First-principles data

crystal & space group & case & method & surface energy γ [J/m²] \\
\hline
CuBa10B5N12 & P4_2/m, no. 84 & (001) surface & DFT-r2SCAN & 0.6 \\